r2SCAN+rVV10 run on freestanding (001)-oriented antipolar Pbca ZrO2 thin film with a thickness of 6 cation layers, Miller indices referred to a 10.1 × 5.3 × 5.1 Å cell, under -3% biaxial strain, clean surfaces (remark: not checked against measurements) finished: in-plane stress along the cell's 5.11 Å edge (of the equally strained bulk crystal, positive if tensile) = -16.81 GPa, in-plane stress perpendicular to the cell's 5.11 Å edge (of the equally strained bulk crystal, positive if tensile) = -13.51 GPa, in-plane shear stress magnitude along the cell's 5.11 Å edge (of the equally strained bulk crystal) = 0.01 GPa, surface stress along the cell's 5.11 Å edge (positive if tensile) = 3.52 N/m, surface stress perpendicular to the cell's 5.11 Å edge (positive if tensile) = 3.20 N/m, magnitude of the shear surface stress along the cell's 5.11 Å edge = 0.01 N/m